First-principles data

crystal & symmetry & method & calculated minimum vertical gap between the valence and conduction bands [eV] & density [g/cm3] & energy relative to competing phases [meV atom⁻¹] \\
\hline
CdHg4Se5 & #119 & hybrid DFT (HSE06) & 0.09 & 7.40 & 2 \\